Computed values

- reactant complex of the gas-phase protolysis Rh(Me-amd)(CO)2 + HCl → RhCl(CO)2 + HMe-amd, singlet; HMe-amd: N,N'-dimethylacetamidine, Me-amd: N,N'-dimethylacetamidinate: ωB97X-D3(BJ) S − ΣS(free reactants) at 298 K, 1 bar -132.8 J/(mol K), net Hirshfeld charge on the first reactant moiety 0.14 e
- product complex of the gas-phase ligand exchange SiH3N(CH3)2 + Al(CH3)3 → SiH2(CH3)(N(CH3)2) + AlH(CH3)2, spin-zero state: ωB97X-D3(BJ) S − ΣS(free reactants) at 298 K, 1 bar -203.9 J/(mol K), additional inter-reactant N–Al bond distance 2.06 Å, Mayer bond order for the additional inter-reactant N-Al bond 0.44, net Hirshfeld charge on the first reactant moiety 0.15 e